First-principles data

When one Cl atom replacing one O atom in amorphous In-Ga-Zn oxide (In:Ga:Zn atomic ratio 1:3:6) is calculated with HISS (remark: a learned potential made the glass; not checked against measurements; a lower hop is often missed; one hop doesn't show how mobile it is; the sites that gave a value needn't be typical), the site-to-site standard deviation of the lowest single-hop migration barrier of Cl in charge state +1 is 0.98 eV.
We ran hybrid DFT (HSE06) on an H at an O vacancy site in amorphous In Si oxide with In and Si in the atomic ratio 5:1 (remark: a learned potential made the glass; not checked against measurements; in r2SCAN it would probably ionise first at some sites) and found that its σ(E_m,min) over sites, metal-bound H → OH, q = +1 is 0.50 eV and its SD over sites of the lowest one-hop barrier, H moving among the metal atoms, q = +1 is 0.52 eV.